First-principles data

Fr₂AgBr₆ (space group Fm3̄m) | r2SCAN | heat of formation -1.10 eV per atom
Ti₂Ni₅ (space group R3̄m) | PBEsol | heat of formation 0.05 eV per atom
Ni₂CuAl₅ (space group P2) | r2SCAN | heat of formation -0.29 eV per atom
TiMoAlC (space group P3̄m1) | rSCAN (remark: doubtful: it includes the strain energy of another functional's geometry) | heat of formation -0.55 eV per atom
Ni₂CoSn (space group F4̄3m) | r2SCAN (remark: doubtful) | heat of formation 0.02 eV per atom
Ti₃WRu₃Co (space group P4mm) | r2SCAN | heat of formation -0.53 eV per atom
Na₂AlBO₄ (space group I4̄) | RPA@r2SCAN | heat of formation -2.65 eV per atom
TaNb₂Co₈Al (space group R3m) | SCAN (remark: doubtful: it includes the strain energy of another functional's geometry) | heat of formation -0.16 eV per atom